{"formula": "AuIn2SnBi", "sg": "P3m1", "case": "(11-20) surface, 6.8 Å film", "xc": "r2SCAN+SOC", "N(E) within ~0.2 eV of E_F [states/eV per atom]": 0.358}
{"formula": "Ti₃MoCu₂(110) surface", "sg": "P4/mmm, No. 123", "case": "film 6.7 angstroms in thickness", "xc": "PBEsol", "N(E) within ~0.2 eV of E_F [states/eV per atom]": 1.296}
{"formula": "Co₃Al₄(101̄1) surface", "sg": "R3̄m, No. 166", "case": "film 10.2 angstroms in thickness", "xc": "PBEsol", "N(E) within ~0.2 eV of E_F [states/eV per atom]": 0.627, "spin polarization near the Fermi level [%]": -7.72, "maximum site-projected spin moment [μB]": 0.828}
{"formula": "NbVCo₂(110) surface", "sg": "P4/mmm, No. 123", "case": "film 5.9 angstroms in thickness", "xc": "PBEsol", "remark": "doubtful", "N(E) within ~0.2 eV of E_F [states/eV per atom]": 0.955, "maximum site-projected spin moment [μB]": 0.000}